DFT results

When the (Ga_Ti + Ga_Ti) complex in rutile (TiO₂) (charge -1, spin 1/2, about C2 symmetry, nucleus: Ti with 6 O at 1.82 to 2.16 Å, 2.16 Å from the atom with the most spin) is calculated with r2SCAN on HSE06 geometries (remark: this charge is never the stable one), the e²qQ/h of ⁴⁷Ti is -12.1 MHz and the spin-up minus spin-down electron count in the atom's Voronoi cell is -0.021 electrons.

When the point defect Ir_Ti in tetragonal SrTiO₃ (No. 140) (charge +1, spin 1, about C1 symmetry, nucleus: Ti with 6 O at 1.86 to 2.11 Å, 3.99 Å from the atom with the most spin, mean of 2 alike) is calculated with r2SCAN on HSE06 geometries (remark: not checked against measurements; some of the distortion may be the host's own), the e²qQ/h of ⁴⁷Ti is 17.8 MHz.

When the (Hᵢ + Ti_Al) complex in 2H-AlN (charge +1, spin 1/2, about Cs symmetry, nucleus: Ti with 4 N at 1.94 to 2.14 Å, part of the defect and with the most spin) is calculated with PBEsol on HSE06 geometries (remark: not checked against measurements; this charge is never the stable one), the e²qQ/h of ⁴⁷Ti is -26.5 MHz.

When the (Ti_Hf + Mg_Hf) complex in ordered Hf₀.₅Zr₀.₅O₂ (No. 7) (polar orthorhombic phase, Hf and Zr in alternate (001) planes, charge -1, spin 1/2, about C1 symmetry, nucleus: Ti with 7 O at 1.78 to 2.57 Å, part of the defect, 3.8 Å from the atom with the most spin) is calculated with DD-PBE0 on HSE06 geometries (remark: not checked against measurements; this charge is never the stable one), the e²qQ/h of ⁴⁷Ti is -31.4 MHz.